First-principles data

Ag$_2$CsCl$_3$ (Immm, orthorhombic) was studied in HSE06, where its calculated VBM–CBM gap equals 3.03 eV.